{"formula": "bare W(110)", "case": "tetraisopropoxohafnium adsorbed on a full inhibitor layer of butanethiol (bound by BuSH → C4H9* + S* + ½ H2; 2.7 per nm²), less one molecule per cell,, 1.48 nm² cell, gas at 10 Pa", "xc": "transition-state theory on optB88-vdW//r²SCAN+rVV10", "remark": "not checked against measurements; with estimated vibrations", "log10 of the equilibrium fractional coverage by the intact molecule at 250 °C, ignoring reactions": 0.0}
{"formula": "hydrogenated amorphous silicon carbonitride (SiCN:H) with 39% H (modelled as Si36N22C28H54)", "case": "reaction Si-H + H2 → Si-H + H2 of one molecule with one Si-H bond, at one 1.46 Å bond picked for a low product, with the attacked Si bonded to 1 H and 3 N, and the leaving H to 1 Si, at the transition state", "xc": "r²SCAN+rVV10", "remark": "the glass is a bond-switching model; other bonds change too", "ν_imag (rest of the glass frozen) [cm⁻¹]": 1228, "leaving-group distance d(Si–H_lg) at the attacked Si [Å]": 1.68, "r(Si_attacked–H_mol) for the molecule's attacking atom [Å]": 1.67, "interatomic distance between the reacting molecule's attacking H and the migrating H [Å]": 1.10, "d(H_leaving–H_transferred) [Å]": 0.99}